First-principles data

Crystal; Case; Functional; Remark; Result
the aqueous cleavage of the Si-N bond of Si(OH)3-N(SiH3)2 (a cluster model of silicon nitride) by H2SO4; 3 further explicit waters, etchant at 1 mol/L, its parts already together, associative path; ωB97M-V/C-PCM//B3LYP-D4; "this method missed its lab check; the change with temperature is unreliable; ωB97M-V's Si-N barriers are far below those from measured etch rates"; "log10 of the Eyring rate constant per bond (s⁻¹) at 80 °C and 1 M preassociated etchant 6.9; log10 of the Eyring rate constant per bond (s⁻¹) at 160 °C and 1 M preassociated etchant 6.1"
clean (0001) surface of ruthenium; "triethylaluminium adsorbed on a full inhibitor layer of aniline (bound by aniline → C6H6N* + ½ H2; 1.9 per nm²), less one molecule per cell,, 1.57 nm² cell, gas at 10 Pa"; transition-state theory on optB88-vdW//r2SCAN+rVV10; "not checked against measurements; with estimated vibrations"; log₁₀ of the equilibrium fractional surface coverage of the undissociated molecule at 250 °C, reactions excluded 0.0
SO2Cl2/hydroxylated α-Al2O3(0001), bridging OH density 15.3 nm⁻²; coverage 0.73 per nm², intact; rev-vdW-DF2//r2SCAN+rVV10; not checked against measurements; adsorption energy, defined as E(adsorbate/surface) − E(surface) − E(free adsorbate) -0.42 eV
indium zinc oxide (amorphous, 2 In per 1 Zn); "O atom (bonded to 2 In and 2 Zn; 3.41 Å from the defect) at an O vacancy (charge +2; the missing O was bonded to 1 In and 3 Zn; nearest metals Zn at 2.0 Å, Zn at 2.0 Å, Zn at 2.3 Å, In at 2.7 Å and In at 3.3 Å)"; r2SCAN; "such values missed their lab check; a learned potential made the glass"; "¹⁷O quadrupole coupling C_Q (eQV_zz/h) -0.85 MHz; EFG tensor asymmetry 0.24"